First-principles data

## clean anatase TiO2(101) surface, F atom (bonded to Cl, and to Ti of the surface; one of 2 alike) of intact adsorbed ClF3, coverage = 0.86/nm2
HSE06 ΔSCF on r2SCAN+rVV10 geometries results
remark: not checked against measurements; at best metastable, as a reacted form is lower; less sure, as electrons probably drifted into a level that the hole pulls down
core-level F 1s binding-energy shift (relative to F bonded to Cl in gaseous ClF3, F-Cl 1.71 Å): -1.69 eV

## NH2/NH3-terminated AlN(0001) (3:1, one adsorbate on each top Al atom), F atom (in C4HF5; bonded to C; F-C 1.32 Å; one of 2 alike) of reacted hexafluorobutadiene (split into C4HF5 (with H from the slab, on N) and F (with no bond to the surface)), coverage = 1.00/nm2
PBEsol ΔSCF on r2SCAN+rVV10 geometries results
remark: not checked against measurements; the slab has an unscreened polarization field; other products may be lower
core-level F 1s binding-energy shift (relative to F bonded to C in gaseous C4F6, F-C 1.31 Å): -2.82 eV

## amorphous Al2O3 with 7.2 OH per nm², F atom (in a molecule with no bond to the surface; bonded to C; F-C 1.31 Å; one of 4 alike) of intact adsorbed hexafluorobutadiene, coverage 0.90 per nm²
HSE06 ΔSCF on r2SCAN+rVV10 geometries results
remark: not checked against measurements; one small patch, and a learned potential made the glass; the surface is metastable, as it has a lower form
core-level F 1s binding-energy shift (relative to F bonded to C in gaseous C4F6, F-C 1.31 Å): -1.32 eV

## 0.25 ML O(hcp)/Ru(0001)-(2×2), F atom (bonded to Ru of the surface; one of 3 alike) of reacted ClF3 (split into Cl (on Ru) and 3 × F (on Ru)), coverage = 0.99/nm2
r2SCAN ΔSCF on r2SCAN+rVV10 geometries results
remark: not checked against measurements; other products may be lower
core-level F 1s binding-energy shift (relative to F bonded to Cl in gaseous ClF3, a mean over 3 such atoms, after adding the adsorbate-free surface's work function): -5.98 eV
initial-state part of the F 1s shift (relative to F bonded to Cl in gaseous ClF3, a mean over 3 such atoms, after adding the adsorbate-free surface's work function): -2.59 eV
final-state (screening) part of the F 1s shift (relative to F bonded to Cl in gaseous ClF3, a mean over 3 such atoms, after adding the adsorbate-free surface's work function): -3.39 eV

## OH-terminated m-HfO2(-111) (terminal OH: 2.3 nm⁻², bridging OH: 2.3 nm⁻²), F atom (bonded to Si, and to Hf of the surface) of intact adsorbed SiF2, coverage = 0.76/nm2
r2SCAN ΔSCF on r2SCAN+rVV10 geometries results
remark: not checked against measurements
core-level F 1s binding-energy shift (relative to F bonded to Si in gaseous SiF2): -1.93 eV
initial-state part of the F 1s shift (relative to F bonded to Si in gaseous SiF2): -0.16 eV
final-state (screening) part of the F 1s shift (relative to F bonded to Si in gaseous SiF2): -1.77 eV

## bare GaN(10-10) surface, F atom (in C5HF6O2; bonded to C; F-C 1.31 Å; one of 2 alike) of reacted hexafluoroacetylacetone (enol) (split into C5HF6O2 (on Ga and N) and H (on N)), coverage = 1.01/nm2
HSE06 ΔSCF on r2SCAN+rVV10 geometries results
remark: not checked against measurements; other products may be lower
core-level F 1s binding-energy shift (relative to F bonded to C in gaseous Hhfac, a mean over 3 such atoms): -0.98 eV